DFT results

TASK on r2SCAN geometries predicts that InGaZnO4 (R3m) with W on 11.1% of the In sites (1.4×10²¹ cm⁻³) (crystal with Ga and Zn in separate layers, periodic array of neutral dopants, at the undoped r2SCAN lattice, site symmetry m, no spin-orbit coupling) (remark: the same calculation in HSE06 missed its lab check; dopant states pin the Fermi level, so the carrier count is an estimate) has a rise of the absorption edge (undoped host with as many electrons in rigid bands) of 0.464 eV, an optical effective mass (undoped host with as many electrons in rigid bands) of 0.333 m_e and a unscreened plasma energy (undoped host with as many electrons in rigid bands) of 0.979 eV.
PBEsol ΔSCF on r2SCAN+rVV10 geometries predicts that a surface Zn atom (bonded to 2 F and O, and to Cl of the adsorbate; 1.4 Å below the adsorbate-free surface's top heavy atom) beside reacted HfCl4 (split into Cl3Hf (on F, O and Zn) and Cl (on Zn)) on fluorinated wurtzite ZnO(10-10), with 11.9 F per nm² (coverage 0.75 × 10¹⁴ cm⁻²) (remark: its lab check passed, but had no case like this; the surface is metastable, as it has a lower form; its calibration, in a metal, may not carry over; other products may be lower) has a core-level Zn 2p3/2 binding energy (from the vacuum level of the adsorbate-free surface, calibrated to one measured line) of 1028.80 eV.
HSE06 on r2SCAN geometries gives a Zn atom (bonded to 4 O at 1.88 to 2.18 Å) in amorphous InGaZnO4 of low density (4.75 g/cm³) (defect-free, quenched sample 8) (remark: such values missed their lab check; a learned potential made the glass) a quadrupole coupling C_Q of ⁶⁷Zn of 44.6 MHz.
rev-vdW-DF2 predicts that atomic N adsorbed on Al-terminated Al3Ti(110) has a shortest bond from adsorbate N to surface Al of 1.84 Å and a shortest bond from adsorbate N to surface Ti of 1.89 Å.
HSE06 on r2SCAN geometries gives β-Ga2O3 (C2/m) with Zr on 8.33% of the Ga sites (3.2×10²¹ cm⁻³) (periodic array of neutral dopants, site beside 6 O, at the undoped r2SCAN lattice, no spin-orbit coupling) (remark: this method missed its lab check; the Fermi level is uncertain) a Fermi level above the valence band edge of 5.981 eV and a rise of the absorption edge of 1.855 eV.
LAK gives Ni2ScSi2 (I4/mmm) (remark: not checked against measurements) a product ρλ of resistivity and mean free path (constant mean free path, along a) of 11.3 ×10⁻¹⁶ Ω m², a product ρλ of resistivity and mean free path (constant mean free path, along c) of 6.62 ×10⁻¹⁶ Ω m² and a product ρλ of resistivity and mean free path (constant mean free path, averaged over directions) of 9.13 ×10⁻¹⁶ Ω m².
r²SCAN predicts that N in an interstitial position in low quartz (silicon(IV) oxide) (charge state +1) (remark: such values missed their lab check) has an initial-state O 1s binding-energy shift from the perfect crystal (one atom 0.6 Å from the defect's centre) of 4.50 eV, an initial-state O 1s binding-energy shift from the perfect crystal (one atom 2.6 Å from the defect's centre) of 1.25 eV, an initial-state O 1s binding-energy shift from the perfect crystal (one atom 2.7 Å from the defect's centre) of 1.37 eV, an initial-state O 1s binding-energy shift from the perfect crystal (one atom 2.8 Å from the defect's centre) of 1.44 eV, an initial-state O 1s binding-energy shift from the perfect crystal (one atom 2.9 Å from the defect's centre) of 0.88 eV and an initial-state O 1s binding-energy shift from the perfect crystal (one atom 3.1 Å from the defect's centre, the 4th highest in value of 4 sorts there) of 0.72 eV.
transition-state theory on rev-vdW-DF2 with r2SCAN+rVV10's prefactor predicts that Co_1 on clean GaN(10-10) (remark: the same calculation in r2SCAN+rVV10 missed its lab check on barriers; assumes that the spin changes freely along the path; functionals disagree on its spin) has a rate per path of hopping in the easiest direction (25 °C) of 9.1e+06 s⁻¹, a rate per path of hopping in the easiest direction (100 °C) of 1.2e+08 s⁻¹, a rate per path of hopping in the easiest direction (250 °C) of 2.2e+09 s⁻¹ and a rate per path of hopping in the easiest direction (400 °C) of 1.1e+10 s⁻¹.
r2SCAN molecular dynamics gives the C PKA in carbon (Fd-3m) (PKA coordinated by 4 C, 184-atom supercell, 0 K, recoil direction [-0.04 -0.73 1], 35° from the direction to a bonded neighbor, impact parameter 0.4 Å with the C atom 2.5 Å ahead, single trajectory, PKA energy 27.1 eV) a kinetic energy of the struck atom (at 24.36 fs) of 0.56 eV, a kinetic energy of the struck atom (at 36.13 fs) of 0.51 eV, a kinetic energy of the struck atom (at 55.35 fs) of 0.95 eV, a kinetic energy of the struck atom (at 81.18 fs) of 0.79 eV, a kinetic energy of the struck atom (at 122.09 fs) of 0.08 eV and a kinetic energy of the struck atom (at 180.07 fs) of 0.25 eV.
a collision-limit estimate on r2SCAN-D4//PBE0-D3(BJ) gives the gas-phase reaction Si(tBu)F3 → SiF3 + tBu (remark: not checked against measurements) a log10 of an upper bound on the high-pressure rate constant in s⁻¹ (200 °C) of -17.6, a log10 of an upper bound on the high-pressure rate constant in s⁻¹ (300 °C) of -11.0 and a log10 of an upper bound on the high-pressure rate constant in s⁻¹ (400 °C) of -6.4.
ωB97M-V//PBE0-D3(BJ) predicts that the gas-phase reaction TiH(NEt2)3 → Ti(NEt2)2 + HNEt2 (remark: not checked against measurements; unsure, as CCSD(T) disagrees) has a reaction enthalpy at 298 K of 233.2 kJ/mol, a Gibbs energy of reaction at 298 K and 1 bar of 173 kJ/mol, a Gibbs energy of reaction at 500 K and 1 bar of 128 kJ/mol and a Gibbs energy of reaction at 700 K and 1 bar of 85 kJ/mol.
transition-state theory on r2SCAN+rVV10 predicts that tetrakis(dimethylamido)hafnium adsorbed on a full inhibitor layer of (diethylamino)trimethylsilane (bound by SiMe3(NEt2) + H* → SiC3H9* + C4H11N; 2.5 per nm²), less one molecule per cell, on amorphous HfO2 surface with an OH density of 6.7 nm⁻² (cell footprint 1.19 nm², gas pressure set to 10 Pa) (remark: not checked against measurements; one patch of a glass that a learned potential made; with estimated vibrations) has a log10 of the equilibrium fractional coverage by the intact molecule, ignoring reactions (250 °C) of -6.1.
r2SCAN+rVV10 predicts that tetragonal (P42/nmc) Hf0.5Zr0.5O2 with Al on 3.12% of the cation sites, Ga on 3.12% of the cation sites and compensating vacancies on 1.56% of the O sites (stress-free, one quasi-random Hf15Zr15AlGaO63 cell) has a volume per cation site of 33.12 Å³.
rev-vdW-DF2 predicts that PF3 adsorbed on Rh(111) precovered with 6.0 N per nm² (1.01 nm² cell) (remark: the layer rearranges into a lower form than its reference) has a shortest bond from adsorbate P to surface Rh of 2.17 Å and a F-P bond length within the adsorbate of 1.57 Å.
DD-r2SCAN predicts that interstitial Ta in diamond cubic Si (Fd-3m) (net spin 3 μB at charge +2 and 2 μB at charge +1) (remark: the spin is unsure; such values missed their lab check) has a vertical emission energy if radiative (electron capture at charge +2) of 0.83 eV, a vertical photoionization energy (electron release from charge +1) of 0.98 eV, a vertical emission energy if radiative (hole capture at charge +1) of 0.17 eV and a vertical photoionization energy (hole release from charge +2) of 0.32 eV.
transition-state theory on optB88-vdW//r2SCAN+rVV10 predicts that the reaction N-H* + Ru(dmpd)2 → N-Ru(dmpd)* + Hdmpd (Ru(dmpd)2 = bis(2,4-dimethylpentadienyl)ruthenium) at a full inhibitor layer of acetylacetone (enol) (bound by Hacac + NH2* → C5H7O2* + NH3; 3.4 per nm²), less one molecule per cell, on amorphous Si3N4 with 4.3 NH2 and 4.3 NH per nm² (1.16 nm² cell, gas at 10 Pa) (remark: not checked against measurements; a higher saddle may lie on the way; its edge-sharing tetrahedra may be unusually reactive; one patch of a glass that a learned potential made; the slab has a lower form; with estimated vibrations) has a log10 of the net rate per site in s⁻¹, ignoring competing reactions (150 °C) of -20.8, a log10 of the net rate per site in s⁻¹, ignoring competing reactions (250 °C) of -17.1 and a log10 of the net rate per site in s⁻¹, ignoring competing reactions (350 °C) of -14.5.
optB88-vdW//rev-vdW-DF2 gives the CH2C(C)O + O → CHC(C)O + OH reaction with all species adsorbed on Mo(111) (remark: the same calculation in rev-vdW-DF2 missed its lab check; the barrier may be too low, as DFT didn't follow the whole path) an activation barrier from the separately adsorbed reactants of 1.36 eV.
ωB97M-V//ωB97X-D3(BJ) gives the reaction SF4(g) + e⁻ → SF3⁺(g) + F(g) + 2e⁻ (remark: not checked against measurements) a thermochemical threshold energy at 0 K of 12.33 eV.
RPBE predicts that bismuth cluster containing 6 atoms, supported on titanium(0001) (unreacted on the surface) (remark: the same calculation in r2SCAN+rVV10 missed its lab check; a larger cell may hold a lower, longer shape; the slab's magnetism may be an artefact) has an energy of the heaped or upright form less the flat-lying form of 5.31 eV.
r²SCAN gives interstitial O at the coincidence interface of B20 CoSi(001) with Ti(0001) (areal solute density 1/1.15 nm⁻², commensurate 6:15 surface cells, θ = 0°, ε(Ti) = 3.4%, -0.5%) (remark: this method missed its lab check; an idealized interface, with no sites tried inside the Ti; the partner has distorted; may not be fully relaxed; the host has moments that may be an artifact; the interface was relaxed in a higher electronic state; the conductor would break within itself first) a Rice-Wang change in the work of separation per solute atom (negative if embrittling) (solute on the Ti fracture surface) of -1.16 eV and a change in the work of separation per area (solute on the Ti fracture surface) of -0.16 J/m².
ωB97M-V//r2SCAN+rVV10 predicts that the reaction ScBr2* + F* + SiBr4(g) → ScBr3* + SiFBr3(g) at a top Sc atom (originally bonded to 5 F) on ScF3(100) at its fivefold site (1.62 nm² cell) (remark: not checked against measurements; a state may be metastable) has a reaction energy of the ligand's uptake of 0.03 eV.
scalar-relativistic PBE0 gives an isolated pair of neutral Ne and Cs atoms (lowest electronic state found, head-on collision, by centre-of-mass energy) (remark: not checked against measurements; the basis may hold a barely bound electron too tightly) a distance of closest approach (at 3000 eV) of 0.3389 Å.
r2SCAN+rVV10 predicts that 4H-type CaHfO3 (relaxed to zero stress) (remark: not checked against measurements; the 4H hexagonal cell's phonons weren't tested) has an energy relative to the perovskite phase of 635.7 meV per formula unit.
r²SCAN predicts that an O atom (bonded to 1 In, 1 Ga and 2 Zn at 1.89 to 2.18 Å) in amorphous In-Ga-Zn oxide (In:Ga:Zn = 1:1:2) (defect-free, quenched sample 4) (remark: such values missed their lab check; a learned potential made the glass) has a quadrupole coupling C_Q of ¹⁷O of 1.90 MHz and a field-gradient asymmetry η of 0.34.